DFT results

hexagonal lanthanum oxysulfide
functional: r2SCAN+rVV10
density: 5.78 g/cm3
decomposition energy (negative if stable): -118 meV/atom
E_coh: 6.93 eV per atom
expt.: density = 5730 kg/m³

MnBaS2 (space group Cmcm)
functional: PBEsol+DMFT at 600 K, paramagnetic
largest equal-time local moment along one axis in DMFT: 4.71 Bohr magnetons
largest screened local moment along one axis from paramagnetic DMFT: 4.7 Bohr magnetons
paramagnetic DFT+DMFT gap: 1.9 eV

VRbCl3 (space group P6_3/mmc)
functional: HSE06+D3
calculated energy band gap: 4.37 eV

Ga4Ta5U (space group P4/m)
functional: r²SCAN
net magnetization: 0.00 Bohr magnetons per atom